Crystal  Symmetry  Theory  Remark  Energy of formation [eV/atom]
AlCs2Br5  P4/mmm, no. 123  PET-MAD-S 1.6 (machine-learned potential)  -  -1.81
Pd3Ir3Ge2Si  P-6, no. 174  rev-vdW-DF2  doubtful: it includes the strain energy of another functional's geometry  -0.23
Cu4ZnLa  F-43m, no. 216  HSE  -  -0.19
Al4In3Sb7  R3m, no. 160  r²SCAN  -  -0.24
RuW4Ta  P-3m1, no. 164  r²SCAN  -  0.00
B6P2AsSb3  P3m1, no. 156  r2SCAN+D3(BJ)  doubtful: it includes the strain energy of another functional's geometry  0.11
IrV2C  R3m, no. 160  SOGGA  -  -0.58
Sn2AgIrMg4  P-6m2, no. 187  r²SCAN  -  -0.26
Al2CoLaMg  P4/mmm, no. 123  GGA-PBEsol  -  -0.34
ordered HgS0.6Se0.2Te0.2  R3m, no. 160  MS-PBEl  -  -0.11
RhPdAs  F-43m  GGA-PBEsol  -  -0.38
CaO3  Aea2  GGA-PBEsol  -  -1.50
SnSeS  I212121, no. 24  r²SCAN  -  -0.41
Ag2V  Cmcm, no. 63  BLYP  not the ground state; doubtful: it includes the strain energy of another functional's geometry  0.44
In4BAsP2Sb2  Cm, no. 8  r2SCAN+rVV10  -  -0.13
Tl2PbSe2O8  R-3m, no. 166  DFT-LDA  -  -1.13